DFT results

- stannite SnFeCu₂S₄, +4.5% uniaxial strain along [110]: DFT-PBE lattice constant a 5.610 Å, lattice constant c 10.43 Å, density 4.353 g/cm³, mean distance to the nearest neighbour 2.339 Å, shortest distance from S to its first shell of neighbours 2.305 Å, longest distance from S to its first shell of neighbours 2.544 Å [experiment: unstrained SnFeCu2S4 (stannite, I-42m): a = 5.453, c = 10.747 Å, density 4.4 g/cm³]
- ordered SnS₁.₅Se₀.₅ [Pmc2₁], -2% uniaxial strain along [010]: HSE06@PBE computed band gap 1.4 eV
- MoReO₅ [Cc], -1% biaxial strain in the (100) plane: MACE-MPA-0 (machine-learned potential) energy relative to the unstrained cell 1.818 meV/atom, mean in-plane stress, positive in tension -2.470 GPa
- pyrite-type CoTe₂: SevenNet-0 (machine-learned potential) energy of formation -0.2 eV per atom [experiment: CoTe2 (Pnnm): formation enthalpy -19.5 kcal/mol, or -0.282 eV/atom (measured at 603-723 K, corrected to 298 K with estimated heat capacity change, emf cell)]
- Zn₂MgO₃ [Imm2], -1% uniaxial strain along [010]: rigid-ion Morse (force field) energy relative to the unstrained cell 0.343 meV/atom, uniaxial stress, positive in tension -0.968 GPa
- K2La2Ti3O10 [I4/mmm], +1.6% biaxial strain in the (110) plane: DFT-PBE volume 14 Å³ per atom
- ScAlO3 [Cm]: DFT (r2SCAN) (remark: doubtful: it includes the strain energy of another functional's geometry) energy of formation -3.5 eV per atom
- ordered ZnS₀.₆Se₀.₄ [R3m]: PET-OMat-S (machine-learned potential) energy of formation -0.8 eV per atom
- tetragonal SnO, -2.25% biaxial strain in the (001) plane, other dimensions held: rev-vdW-DF2 density of states within about 0.2 eV of the Fermi level 0.064 states/eV per atom
- VInAg₂O₅ [P4mm]: DFT (r2SCAN) (remark: doubtful) density of states within about 0.2 eV of the Fermi level 0.207 states/eV per atom
- CoRuSi₄ [R3̄m], at 1.5 GPa: DFT-PBEsol volume 14 Å³ per atom
- MoS₂, 2D slab, +0.75% uniaxial strain along a shortest lattice vector: DFT-PBEsol energy relative to the unstrained cell 0.555 meV/atom, uniaxial stress, positive in tension 0.967 N/m